DFT results

Ga5 In1 Te6, two-dimensional crystal, biaxially strained in plane by +2.4%; PBEsol+D3(BJ); directionally averaged hole effective mass (harmonic mean) 0.488 m0
ordered Ge₀.₆₂₅Si₀.₃₇₅ in Cm, [100] axis strained uniaxially by +3%; PET-MAD-S 1.6 (machine-learned potential); atomic volume 22.1 Å³/atom
Cs2 F1 H1 in R3̄m; PET-OMAD-S+D3(BJ) (machine-learned potential); atomic volume 26.7 Å³/atom
Ag8 Al1 Cu7 in P3m1, [112̄0] axis strained uniaxially by -0.75%; PBE; lattice parameter along the a axis 2.821 Å; c lattice constant 35.63 Å; volumetric mass density 9.074 g cm⁻³; average nearest-neighbor distance 2.688 Å; minimum first-shell distance around Al 2.553 Å; longest Al bond length in the first coordination shell 2.821 Å